{"formula": "triclinic ScInSiGeO7", "sg": "No. 1", "case": "+1.2% isotropic strain within the (001) plane", "xc": "SevenNet-0 (machine-learned potential)", "strain energy per atom [meV/atom]": 2.151, "mean in-plane normal stress in the tension-positive convention [GPa]": 2.248}
{"formula": "cubic Mo", "sg": "No. 229", "case": "uniaxially strained by +2.4% along [111]", "xc": "PET-OMAD-S (machine-learned potential)", "strain energy per atom [meV/atom]": 5.230, "uniaxial tensile stress (negative in compression) [GPa]": 4.360}
{"formula": "t-ZrO2", "case": "under uniaxial strain of +2.4% in the [001] direction, other dimensions fixed", "xc": "MACE-MPA-0 (machine-learned potential)", "strain energy per atom [meV/atom]": 5.204, "uniaxial tensile stress (negative in compression) [GPa]": 5.545}
{"formula": "monoclinic MoCrO5S", "sg": "No. 6", "case": "-1.5% isotropic strain within the (001) plane", "xc": "PBE+D3(BJ)", "strain energy per atom [meV/atom]": 1.963, "mean in-plane normal stress in the tension-positive convention [GPa]": -1.232}
{"formula": "triclinic Mg2Zn2Si4P3N5", "sg": "No. 1", "case": "uniaxially strained by -2% along [100]", "xc": "PET-OMat-S (machine-learned potential)", "strain energy per atom [meV/atom]": 4.200, "uniaxial tensile stress (negative in compression) [GPa]": -4.776}
{"formula": "orthorhombic PbSiGe2", "sg": "No. 25", "case": "under uniaxial strain of +4.5% in the [100] direction, other dimensions fixed", "xc": "rev-vdW-DF2", "strain energy per atom [meV/atom]": 13.88, "uniaxial tensile stress (negative in compression) [GPa]": 3.444}
{"formula": "CdZnO2", "sg": "Pmc21", "case": "+1.5% biaxial strain in the (010) plane", "xc": "PBE+D3(BJ)", "strain energy per atom [meV/atom]": 2.187, "mean in-plane normal stress in the tension-positive convention [GPa]": 1.710}
{"formula": "monoclinic Co2PtNiSi4", "sg": "No. 6", "case": "biaxially strained by -1.5% in the (001) plane, cell otherwise fixed", "xc": "PET-OMat-S (machine-learned potential)", "strain energy per atom [meV/atom]": 7.813, "mean in-plane normal stress in the tension-positive convention [GPa]": -6.806}